First-principles data

Q: What does PBEsol on HSE06 geometries give for an aluminum–boron defect pair (Al_{C}–B_{C}) in cubic C (carbon) in Fd-3m (charge -1, spin 1/2, about C3v symmetry, nucleus: C with 4 C at 1.53 to 1.55 Å, 2.57 Å from the atom with the most spin, mean of 6 alike)?
A: The isotropic ¹³C hyperfine coupling constant is 3.14 MHz, the ¹³C anisotropic hyperfine parameter b (A∥ = a + 2b) is 0.96 MHz and the ∫(ρ↑ − ρ↓) dV over the atom's Voronoi cell is 0.005 electrons.